First-principles data

r²SCAN predicts that the (100) surface of MgVSiO4 (space group Pnma) has a surface energy per unit area of 1.24 J/m2. r²SCAN gives As2O5 (space group #52) an E_f of -1.16 eV/atom. As measured, As2O5 (amorphous) has a formation enthalpy of -925 kJ/mol, or -1.37 eV/atom (298.15 K). PBEsol+DMFT at 600 K with J = 0.35 eV and a fixed double counting gives Co2CrSi (space group Fm-3m) (j: 0.35, double counting: fixed, bands: pbesol, kelvin: 600) a magnetic-ion character at the poorer band edge in DMFT, set to 0 if gapless or if a wide band determines the gap of 0.00 %. r²SCAN predicts that Ru3Co (space group #187) has a compression modulus of 291 GPa. r2SCAN+U predicts that NbCr2O6 (space group #43) has a magnetic moment per atom of 0.56 μB per atom. r2SCAN+rVV10 predicts that SnCa2S4 (space group #122) has a compression modulus of 39 GPa. r2SCAN+rVV10 predicts that MoV2S6 (space group #166) has an E_f of -0.92 eV/atom. r²SCAN predicts that Co3C2 (space group P63/mmc) has a mass per unit volume of 5.80 g cm⁻³, a formation energy ΔE_cp relative to the most competing phases of 310 meV/atom, a cohesive energy of 5.57 eV/atom and a density of states at the Fermi energy of 0.59 per eV per atom. r2SCAN+rVV10 gives D03 Cu3Sb a volume of 14.5 Å³ per atom. r²SCAN predicts that Fe2HfO5 (space group Cmcm) has a magnetic moment per atom of 0.00 μB per atom. r²SCAN predicts that Y7B (space group #166) has a volume of 30.8 Å³ per atom. r2SCAN+rVV10 predicts that SnHfYN3 (space group #12) has a mass per unit volume of 7.09 g cm⁻³, a formation energy ΔE_cp relative to the most competing phases of 170 meV/atom and a cohesive energy of 6.10 eV/atom. r2SCAN+rVV10 gives GaNi3As3 (space group #31) a mass per unit volume of 7.70 g cm⁻³, a formation energy ΔE_cp relative to the most competing phases of 47 meV/atom, a cohesive energy of 4.16 eV/atom and a density of states at the Fermi energy of 0.36 per eV per atom. r2SCAN+rVV10 predicts that Zn2OSe (space group #4) has a volume of 17.1 Å³ per atom. r2SCAN+U gives NbFeBa4O8 (space group #14) a compression modulus of 80 GPa. derived from r2SCAN and from the RPA on the volume (on r2SCAN's orbitals) predicts that GaAgI4 (space group #82) has a RPA contraction of 7.1 %.